DFT results

Li6BaAu [R-3m]; r²SCAN; ρ_calc: 3.25 g/cm3; energy relative to competing phases: 52 meV per atom; cohesion energy: 2.02 eV per atom; N(E_F): 0.46 per eV per atom